Task: estimate the HSE06+BSE result for NaGaTe2 in P-4m2 (lattice parameters set to AgGaTe2 values).
Answer: median of the optical transition energies 4.451 eV

Q: What does TM give for InGaCl<sub>6</sub> in C2?
A: The median of the optical transition energies is 8.764 eV.

Q: What does r²SCAN give for wolframite-type MgMoO4 in P2/c?
A: The median of the optical transition energies is 6.185 eV.

Task: estimate the r²SCAN result for TiSeS4 in P2/m.
Answer: median of the optical transition energies 2.293 eV

Q: What does r²SCAN+D3(BJ) give for Ni2In-type CaH<sub>2</sub> in P6<sub>3</sub>/mmc (started as P63/mmc)?
A: The median of the optical transition energies is 5.802 eV.

Q: What does r²SCAN give for Ca3Ga3Sn2VO14 in P321?
A: The median of the optical transition energies is 7.196 eV.

Task: estimate the r²SCAN result for K<sub>2</sub>Au<sub>2</sub>SnTe<sub>4</sub> in C222.
Answer: median of the optical transition energies 3.038 eV

Q: What does GGA-PBEsol give for TiGeO<sub>4</sub> in I-4 (remark: doubtful: the pseudopotential, basis or grid may have caused an error)?
A: The median of the optical transition energies is 7.563 eV.

Q: What does GGA-PBEsol give for Y<sub>2</sub>Ga<sub>4</sub>ScAlN<sub>8</sub> in Amm2 (-2% uniaxial strain along [001])?
A: The median of the optical transition energies is 5.793 eV, the energy relative to the unstrained structure is 0.763 meV/atom and the axial stress under uniaxial loading (tensile positive) is -0.822 GPa.

Q: What does GGA-PBEsol give for Rb3CoH6 in Fm-3m (+1.2% biaxial strain in the (111) plane)?
A: The median of the optical transition energies is 6.098 eV, the energy relative to the unstrained structure is 0.480 meV/atom and the mean in-plane stress σ<sub>∥</sub> (positive = tensile) is 0.562 GPa.

Task: estimate the GGA-PBEsol result for ZnO2 in Pa-3.
Answer: median of the optical transition energies 9.180 eV

Task: estimate the GGA-PBEsol result for SrBiO3 in P21/c.
Answer: median of the optical transition energies 2.882 eV

Q: What does r²SCAN give for Zn<sub>2</sub>In<sub>2</sub>As<sub>2</sub>SeS in Pm (+2.25% shear strain between [100] and [010])?
A: The median of the optical transition energies is 4.691 eV, the energy relative to the unstrained structure is 0.726 meV/atom and the shearing stress is 0.408 GPa.

Task: estimate the r²SCAN result for Hg2Mg2S3Te in Cm.
Answer: median of the optical transition energies 4.950 eV

Task: estimate the HSE06+BSE result for BaZrF<sub>6</sub> in Fm-3m.
Answer: median of the optical transition energies 9.822 eV

Task: estimate the r²SCAN+D3(BJ) result for SiBr<sub>4</sub> in I-43m.
Answer: median of the optical transition energies 9.411 eV

Q: What does SCAN give for hexagonal WSi<sub>2</sub> in P6<sub>2</sub>22 (-1% uniaxial strain along [0001])?
A: The median of the optical transition energies is 3.436 eV, the energy relative to the unstrained structure is 1.545 meV/atom and the axial stress under uniaxial loading (tensile positive) is -3.738 GPa.

Q: What does GGA-PBEsol give for Sn<sub>3</sub>GeO<sub>8</sub> in Immm (-2.4% biaxial strain in the (001) plane, other dimensions held)?
A: The median of the optical transition energies is 9.280 eV, the energy relative to the unstrained structure is 26.72 meV/atom and the mean in-plane stress σ<sub>∥</sub> (positive = tensile) is -15.93 GPa.

Q: What does GGA-PBEsol give for Cu2HgGeS4 in Pmn21 (at 12 GPa)?
A: The median of the optical transition energies is 4.431 eV.

Q: What does optB86b-vdW give for MgBe<sub>2</sub>S<sub>3</sub> in Cc?
A: The median of the optical transition energies is 7.086 eV.

Task: estimate the r²SCAN result for PbSnMgTe<sub>3</sub> in C2/c (C2 order with 71% unlike pairs) (remark: doubtful: a label or description may not fit the structure that was computed).
Answer: median of the optical transition energies 2.346 eV and ΔE vs. Imm2 order -1.048 meV/atom

Task: estimate the r²SCAN result for InSiTe<sub>3</sub> in P-31m (+4.5% shear strain between [11-20] and [1-100]).
Answer: median of the optical transition energies 3.595 eV

Task: estimate the mBJ result for Cd<sub>3</sub>HgS<sub>4</sub> in R3m (+3% biaxial strain in the (11-20) plane).
Answer: median of the optical transition energies 6.673 eV

Task: estimate the DSH result for SiSe<sub>2</sub> in Ibam (at 6 GPa).
Answer: median of the optical transition energies 7.075 eV